First-principles data

Sc3FeZn2 (space group P4/mmm); r2SCAN; bare Drude plasma energy: 4.43 eV; lowest unscreened intraband plasma energy over electric-field directions: 3.51 eV; lowest plasmon frequency: 13.55 eV; absorptance averaged over the solar spectrum in the opaque limit: 46 %; visible light transmission (VLT) through a 10 nm film: 35 %; hyperbolic spectral bandwidth Δ(ħω): 0.00 eV
V2Mo5 (space group C2/m); r2SCAN; bare Drude plasma energy: 7.05 eV; lowest unscreened intraband plasma energy over electric-field directions: 6.84 eV; lowest plasmon frequency: 11.23 eV; −ε′/ε″ (633 nm): 0.01; absorptance averaged over the solar spectrum in the opaque limit: 34 %; visible light transmission (VLT) through a 10 nm film: 14 %
La1 Sc1 Te2 (space group R$\bar{3}$m); r2SCAN+rVV10; bare Drude plasma energy: 4.55 eV; lowest unscreened intraband plasma energy over electric-field directions: 4.43 eV; lowest plasmon frequency: 14.98 eV; absorptance averaged over the solar spectrum in the opaque limit: 51 %; visible light transmission (VLT) through a 10 nm film: 76 %; hyperbolic spectral bandwidth Δ(ħω): 0.00 eV
Tc1 Zn2 Zr3 (space group P4/mmm); r2SCAN; bare Drude plasma energy: 3.45 eV; lowest unscreened intraband plasma energy over electric-field directions: 2.33 eV; lowest plasmon frequency: 15.20 eV; absorptance averaged over the solar spectrum in the opaque limit: 46 %; visible light transmission (VLT) through a 10 nm film: 19 %; hyperbolic spectral bandwidth Δ(ħω): 0.00 eV